r2SCAN run on LaInOSe2 (Aem2), (110) surface, 5.3 Å film finished: valence band maximum below the vacuum level = 5.59 eV
PBEsol run on (11-20)-oriented trigonal BaIrSbO6 surface (P312), 8.0 Å slab finished: valence band maximum below the vacuum level = 5.49 eV
r2SCAN+D3(BJ)-ATM run on KNaC2 (Pnma), (010) surface, 5.4 Å film finished: valence band maximum below the vacuum level = 4.33 eV
PBEsol run on (100)-oriented tetragonal Cs2GeI4 surface (I4/mmm), 8.7 Å slab finished: valence band maximum below the vacuum level = 4.66 eV
r2SCAN+D3(BJ)-ATM run on hexagonal CaHgO2 (calcium mercury oxide) (P63/mmc), (11-20) slab, 7.1 Å slab finished: valence band maximum below the vacuum level = 4.97 eV
r2SCAN run on AuSbTe (C2/c), (110) surface, 12.6 Å film finished: valence band maximum below the vacuum level = 4.86 eV
r2SCAN+rVV10+SOC run on monoclinic Pb4SnS5 (lead tin sulfide) (C2/m), (110) slab, 7.8 Å slab finished: valence band maximum below the vacuum level = 5.02 eV
r2SCAN run on (100)-oriented orthorhombic ordered Cd0.5Hg0.5Te surface (Pnma), 11.6 Å slab finished: valence band maximum below the vacuum level = 5.38 eV